Calculated properties

| Compound | System | Method | Remark | Result |
|---|---|---|---|---|
| homogeneous gas reaction in which SiH$_2$Cl$_2$ and Al(C$_2$H$_5$)$_3$ swap ligands to yield SiHCl$_2$CH$_2$CH$_3$ and AlH(C$_2$H$_5$)$_2$ | - | ωB97M-V//ωB97X-D3(BJ) | - | κ$_{Eck}$ at 100 °C for the highest-lying TS 1; κ$_{Eck}$ at 200 °C for the highest-lying TS 1; κ$_{Eck}$ at 300 °C for the highest-lying TS 1; κ$_{Eck}$ at 400 °C for the highest-lying TS 1 |
| the gas-phase dissociative electron attachment e⁻ + TiMeF → TiF + CH3⁻ | - | CCSD(T)//ωB97X-D3(BJ) | not checked against measurements | thermodynamic threshold energy at 0 K 2.80 eV |
| step from cyclo[C(CCH)CCHCHCH]* and O* (initial state) to cyclo[C(CCH)CCCHCH]* and OH* (final state) on the Ir(211) facet | - | rev-vdW-DF2 | the barrier may be too low, as DFT didn't follow the whole path | length of the breaking C-H bond in the transition state 1.55 Å; hydrogen-oxygen distance in the activated complex (bond being formed) 1.13 Å; TS imaginary mode frequency with a frozen slab (absolute value) 699 cm-1; Q$_{ads}$^TS (Bader, net) -1.40 e; E$_{ZPE}$(TS) − E$_{ZPE}$(IS) -0.15 eV |
| reaction LaI$_2$(OH)(g) + e⁻ → LaI(OH)⁺(g) + I(g) + 2e⁻ | - | PBE0-D3(BJ)//ωB97X-D3(BJ) | not checked against measurements | thermodynamic threshold energy at 0 K 9.37 eV |
| near-interface interstitial H atom in the pseudomorphic Al$_{0.25}$Ga$_{0.75}$N-on-GaN(0001) stack | 2.5 Å into the Al0.25Ga0.75N from interface 1, the Ga face, (0001), of GaN against Al0.25Ga0.75N, bonded to 1 N at charge +1, bonded to 3 Ga at charge -1 | TASK | one site in one model; one charge is only metastable; the same calculation in HSE06 missed its lab check | trap energy E$_T$ − E$_V$ for the +1/0 transition, with respect to the GaN valence band 3.24 eV |
| one F atom replacing one O atom in amorphous In-Ga-Zn oxide (In:Ga:Zn atomic ratio 3:1:2) | at an O site originally bonded to Ga at 1.85 Å, Zn at 2.02 Å, Zn at 2.05 Å, In at 2.11 Å, Fermi level at the conduction band minimum, against ½F2 and ½O2 | HSE06 (relaxed in HSE06) | a learned potential made the glass; not checked against measurements; one site in one model; the ion has left its site, so it's more like an interstitial near a neutral vacancy; includes a lasting rearrangement of the glass | charged-state formation energy (q = -1) 0.68 eV |
| the reaction CH3N* → CH2N* + H* on Si-terminated NiSi2(111) | - | harmonic transition-state theory on r2SCAN+rVV10//rev-vdW-DF2 | the same calculation in rev-vdW-DF2 missed its lab check on barriers | log10(k$_f$/s⁻¹) at 200 °C 10.1; log10(k$_f$/s⁻¹) at 300 °C 10.6; log10(k$_f$/s⁻¹) at 400 °C 11.0; base-10 logarithm of the per-site reverse rate constant in s⁻¹ at 300 °C and unit coverages 6.3 |
| gaseous Ti(OiPr) | name: isopropoxotitanium | ωB97X-D3(BJ) | a ground state's spin is unsure | stockholder (Hirshfeld) charge on Ti 0.26 e; net charge on the O-i-Pr group from Hirshfeld population analysis -0.26 e; net Hirshfeld spin population at the Ti site 2.95; OiPr spin population (Hirshfeld) 0.05 |
| underdense amorphous InGaZnO$_4$ of density 5.53 g/cm³ | O atom (bonded to 2 In and 1 Ga at 1.84 to 2.16 Å), defect-free, quenched sample 2 | HSE06 on r2SCAN geometries | such values missed their lab check; a learned potential made the glass; the sign means little, as η is near 1 | NQCC C_Q for ¹⁷O 4.89 MHz |
| surface reaction SiI$_3$CH$_3$(a) → SiI$_2$CH$_3$(a) + I(a) on the Si termination of TiSi(210) (unit cell axes b < c < a) | - | rev-vdW-DF2 | not checked against measurements; an adsorbate has partly split | ΔE$_{rxn}$ (species adsorbed separately) -0.86 eV |
| C$_2$H$_6$(ads) on surface-fluorinated monoclinic-phase HfO$_2$($\bar{1}$11) with 18.3 F per 100 Å² | coverage 0.76 per nm², intact | r2SCAN+rVV10 | the surface is metastable, as it has a lower form | adsorbate charge state from Bader charge analysis (net charge, electron gain negative) 0.03 e; VL shift upon adsorption -0.17 eV |
| perovskite phase of LaAlO$_3$ | (001) film at 0% biaxial strain, space group P-1, pseudocubic axes a ≤ b | DFT-PBEsol | the same calculation in r2SCAN+rVV10 missed its lab check; its symmetry isn't settled; r2SCAN+rVV10 missed a lab check of how strain shifts anatase's soft mode | frequency of the soft mode polarized along a 174 cm-1; soft-mode frequency along the b axis 165 cm-1; wavenumber of the soft transverse optical phonon polarised along c 165 cm-1; relative contribution of the soft mode to the lattice dielectric constant along a 0.72; Δε$_{soft}$/ε$_{ion}$ along b 0.42; soft-mode share of the c-axis lattice permittivity 0.40 |